When VTa2C3 [P-6, hexagonal] is calculated with vdW-DF-cx, the enthalpy of formation is -0.12 eV/atom.